Simulation summary

We ran PBE on Ti2WFe9 (R3m) and found that its theoretical gap between occupied and unoccupied bands at the sampled k-points (may overestimate the band gap, reported as 0 below 0.1 eV) is 0.00 eV.

We ran PBE+U on KFeVF6 (Imma) and found that its theoretical gap between occupied and unoccupied bands at the sampled k-points (may overestimate the band gap, reported as 0 below 0.1 eV) is 2.26 eV.